First-principles data

| compound | space group | method | calculated band-gap energy [eV] |
|---|---|---|---|
| RbAg2BiBr6 | R3, rhombohedral | HSE06 | 3.1 |
| CuAuSbTe | R-3m, rhombohedral | r2SCAN | 0.0 |
| LaCuCmO4 | I4mm, tetragonal | HSE06 | 1.7 |
| ordered BaI0.5Cl1.5 | P-4m2, tetragonal | HSE06 | 5.5 |
| Fe3Rh2Ir4 | C2/m, monoclinic | r2SCAN | 0.0 |
| Cs3RbRe2O8 | C2/m | HSE06 | 2.2 |
| Sr3NiAs2 | Pnma | HSE06 | 0.5 |
| Na2MgNpS4 | P2/m | r2SCAN | 1.4 |